Computed values

BHF* on W(110) by rev-vdW-DF2 → nearest-neighbour B_ads–W_surf distance 2.20 Å, nearest-neighbour H_ads–W_surf distance 1.82 Å, adsorbate B–H bond length 1.36 Å, adsorbate B–F bond length 1.35 Å